First-principles data

At the r2SCAN meta-GGA level, O_i migration in VC (space group Fm-3m) (resting state: O_C + kicked-out C) (remark: not checked against measurements; run without spin, though r2SCAN would give the crystal moments; a lower path may have been missed) shows an activation barrier for 3D migration neglecting zero-point vibrational energy of 3.94 eV and a zero-point-corrected energy barrier to three-dimensional migration of 3.95 eV.
At the PBEsol on rescaled r²SCAN geometries level, Ar_i migration in Ru (space group P6_3/mmc) (remark: not checked against measurements; the small cell strains the interstitial, raising its energy; the small cell strains the saddle, raising its energy) shows an activation barrier for 3D migration neglecting zero-point vibrational energy of 1.10 eV and a 3D diffusion barrier with r2SCAN zero-point correction of 1.08 eV.
According to r²SCAN+rVV10 on rescaled r²SCAN geometries, He migration by the interstitial mechanism in WC (space group P-6m2) (remark: not checked against measurements) has an activation barrier for 3D migration neglecting zero-point vibrational energy of 2.08 eV and a 3D diffusion barrier with r2SCAN zero-point correction of 2.06 eV.